Calculated properties

formula & space group & case & functional & remark & result \\
\hline
amorphous In-Ga-Zn oxide (In:Ga:Zn = 3:2:1) & - & O atom (bonded to 3 In and 1 Ga; 2.92 Å from the defect) at an O vacancy holding one H (charge +1; as H on metal; the missing O was bonded to 2 In and 1 Ga; nearest metals In at 1.9 Å, In at 2.1 Å, Ga at 2.7 Å, Ga at 3.1 Å and Ga at 3.4 Å) & r2SCAN & such values missed their lab check; a learned potential made the glass & ¹⁷O NMR quadrupolar coupling parameter C_Q 3.16 MHz; quadrupole asymmetry parameter η 0.42 \\
amorphous 1:3:6 indium-gallium-zinc oxide & - & Zn atom (bonded to 4 O at 1.92 to 1.99 Å), quenched, defect-free, sample ID 7 & r²SCAN with semicore states & such values missed their lab check; a learned potential made the glass & C_Q(⁶⁷Zn) 16.8 MHz \\
3C-SiC (F-43m) with V on 3.12% of the C sites (1.5×10²¹ cm⁻³) & - & periodic array of neutral dopants, at the undoped r2SCAN lattice, site symmetry 3m, no spin-orbit coupling & LAK on r²SCAN geometries & not checked against measurements; the valence band edge is ill-defined & calculated lowest majority-spin in-gap impurity band centre, E − E_VBM 0.45 eV; calculated minimum energy of the lowest spin-majority impurity band in the band gap, measured from the valence band maximum 0.27 eV; calculated maximum energy of the lowest majority-spin defect band in the gap above the valence band edge 0.60 eV; occupation of the lowest majority-spin impurity-derived band between the VBM and CBM 100 %; share on V of the lowest majority-spin impurity band in the gap 46 %; projection onto V's neighbours of the lowest-lying spin-majority in-gap impurity band 19 % \\
second transition state in the aqueous oxidation of the Si-C bond of SiF3-CH2SiH3 (a cluster model of SiC or SiCO) by H2SO5 & - & 3 further explicit waters, etchant at 1 mol/L, its parts already together, multistep oxidation; at this point: C-O forms, Si-C breaks, O-O breaks and H transfer & B3LYP-D4/C-PCM & - & Si–C(leaving group) distance 2.034 angstrom; imaginary frequency (absolute value) 520 cm-1 \\
calcium fluoride (CaF2) & Fm-3m & Nb(Ca) defect & r²SCAN with HSE06 band edges & less sure for a partly filled d or f shell; an unsure finite-size correction; the host's gap may be too narrow & E(2+/3+) - E_VBM 3.51 eV; E_CBM - E(2+/3+) 5.94 eV \\
a (101) superlattice of rutile TiO2 and GeO2 & - & 2 and 2 cation planes in turn, stress-free & LDA & not checked against measurements & energy above the phase-separated mixture of 0.5 rutile TiO2 and 0.5 rutile GeO2 60.1 meV per formula unit \\
Al & Fm-3m & randomly placed W atoms on Al sites, 12.0 per 100 lattice sites & PBEsol & - & typical W–W NN distance 2.75 angstrom; typical separation of W from its nearest Al neighbour 2.71 angstrom; typical Al–Al NN distance 2.74 angstrom \\
dissociation of adsorbed HCOOH into CHOH* and O* on Ru(10-15) bearing 1.2 2,3-dimethyl-1,3-butadiene per nm² & - & 1.69 nm² cell, dmbd: 2,3-dimethylbutadiene & harmonic transition-state theory on optB88-vdW//rev-vdW-DF2 & the same calculation in rev-vdW-DF2 missed its lab check on clean surfaces' barriers & log10 of the site-normalized backward rate constant in s⁻¹ at unit coverages, 300 °C -0.2 \\
O vacancy with added H near the amorphous HfO2/amorphous Al2O3 interface & - & depth in a-Al2O3 = 0.9 Å, relative to interface 1 & HISS & one site in one model; a metastable level in HSE06; the passivant doesn't stay bonded at the defect; includes a wider rearrangement of the stack; its depth differs with its charge; the same calculation in HSE06 missed its lab check & Et − Ev (+2/+1), a-HfO2 1.62 eV \\
B3 aluminum arsenide & - & Sc(Al) defect, charge 0, atom: Al with 4 As at 2.45 to 2.46 Å, 4.1 Å from the defect & r2SCAN & - & ground-state Bader charge of Al 1.99 e; Al Bader charge variation ΔQ with respect to the perfect lattice 0.00 e \\
rutile germanium dioxide & - & Mg(i) defect, defects of charge +2 at 1×10²⁰ cm⁻³, no scattering by free electrons or holes, mean over crystal directions & r²SCAN + T-matrix and Boltzmann transport & this method missed its lab check on dopants that give free carriers; the defect's scattering is probably a little low & κ_lat at room temperature with defect-induced IFC changes alone (defect mass set to zero) 33.7 W/(m K) \\
gaseous V(NH2) & - & name: amidovanadium & binary-encounter-Bethe (BEB) theory on G0W0 levels//ωB97X-D3(BJ) & not checked against measurements & electron-impact TICS at 50 eV 8.16 Å²; electron-impact TICS at 70 eV 8.43 Å²; electron-impact TICS at 100 eV 8.18 Å²; electron-impact TICS at 200 eV 6.62 Å²; electron-impact TICS at 500 eV 4.00 Å²; electron-impact TICS at 1000 eV 2.46 Å² \\
gaseous MgH(OMe) & - & name: hydrido(methoxo)magnesium & binary-encounter-Bethe (BEB) theory on G0W0 levels//ωB97X-D3(BJ) & not checked against measurements & electron-impact TICS at 70 eV 8.43 Å²; electron-impact TICS at 100 eV 8.08 Å²; electron-impact TICS at 200 eV 6.30 Å²; electron-impact TICS at 500 eV 3.66 Å²; electron-impact TICS at 1000 eV 2.21 Å² \\
bare RuAl(110) & - & ordered monolayer of the thiol C12H23F3S (R-SH → RS* + ½ H2, R = 12,12,12-trifluorododecyl) & BEEF-vdW on rev-vdW-DF2 geometries & this kind of calculation missed its lab check; r2SCAN+rVV10's magnetism here may be an artefact & grafting density σ with the lower energy per molecule (tested at 3.19 and 3.99) 3.99 molecules/nm² \\
oxygen vacancy in amorphous mixed Sn–Zn oxide, metal ratio Sn:Zn = 2:1 & - & averaged over sites, Fermi level at EC, chemical potential from ½O2 & DD-PBE0 & a learned potential made the glass; not checked against measurements; some of its traps are shallow in r2SCAN, and may ionise in a larger cell & formation energy in charge state 0 3.30 eV \\
a-SiOₓ (x = 1.75, Si40O70 model) & - & one NH3 molecule, most stable location in one simulation box, center-to-nearest-atom distance in undisturbed glass: 2.44 Å, shortest contact: N···Si 2.13 Å & rev-vdW-DF2 on r²SCAN+rVV10 geometries & not checked against measurements; the glass is a bond-switching model & solution energy (relative to the free gas, negative if bound) -0.67 eV \\